DFT results

Ba2 Cu1 Ge1 Si2 (Fmmm), neutral Si monovacancy, 24-atom simulation cell, with respect to the elemental phases / PET-OMAD-S (machine-learned potential) / formation energy: 1.86 eV
Cs2KI3, (11-20) film, about 10 Å thick ({110} on the underlying cubic axes), with Rb for the outermost Cs / HSE06 / ionization energy: 5.99 eV
ZrAl2Si (zirconium aluminum silicide) (I4/mmm) / HSE06 / computed band gap: 0.00 eV
Al7 As1 P2 Sb4 (R3m), substitutional Ge on the Sb site (site 1 of 4), substituted fraction x = 1/16 / r²SCAN / lattice constant a: 4.154 Å / lattice constant c: 71.85 Å / mean distance from the doped site to its 4 nearest neighbours: 2.451 Å / change in volume per atom: -0.958 %
ordered Na0.625Li0.375 (Im-3m) / r²SCAN / lattice constant a: 7.958 Å
Au3Cu2Ge (gold copper germanide) (P4/mmm), (110)-oriented surface, 8.8 Å thin film / SCAN+rVV10 (remark: doubtful: it includes the strain energy of another functional's geometry) / surface energy: 1.14 J/m²
V4AgGaC2 (vanadium silver gallium carbide) (P-6m2) / MACE-MPA-0 (machine-learned potential) / shear modulus (Hill average): 75.00 GPa / Young's modulus (Hill average): 193.2 GPa / elastic constant C11: 269.6 GPa / elastic constant C12: 101.2 GPa / elastic constant C13: 104.5 GPa / elastic constant C33: 213.7 GPa
Ca6Sn2O (calcium tin oxide) (P-3m1), (10-11)-oriented surface, 12.3 Å thin film / HISS (remark: doubtful: it includes the strain energy of another functional's geometry) / surface energy: 0.78 J/m²
HfTiSi (hafnium titanium silicide) (Pnma), (010)-oriented surface, 3.6 Å thin film / HSE06 / density of states within about 0.2 eV of the Fermi level: 1.197 states/eV per atom
TiPdAl intermetallic (P6_3/mmc), (10-10)-oriented surface, 11.5 Å thin film / MS-B86bl (remark: doubtful: it includes the strain energy of another functional's geometry) / surface energy: 2.05 J/m²
MnFe3CoNi intermetallic (P4mm), (110)-oriented surface, 5.2 Å thin film / MEAM (force field) / surface energy: 2.09 J/m²
SrCaZn2Sn2 (P3m1), Ba substituting for Sr, 1 in 4 / r²SCAN / density of states within about 0.4 eV of the Fermi level: 0.155 states/eV per atom